When PbCdSTe (R3m) is calculated with hybrid DFT (HSE06), the calculated smallest direct gap is 2.034 eV and the hole mass (harmonic mean over directions) is 0.498 m_e.
When kesterite-type Cu$_{2}$ZnSnSe$_{4}$ is calculated with hybrid DFT (HSE06), the calculated smallest direct gap is 0.780 eV. Measurements on it find a band gap of 1.0 eV (direct).